At the GGA-PBEsol level, neutral interstitial N (Nᵢ) in tetragonal HfPd₉Bi₂ [#123] (24-site supercell) shows a mean density of states in a window of roughly ±0.4 eV centred on EF of 0.479 states/eV per atom.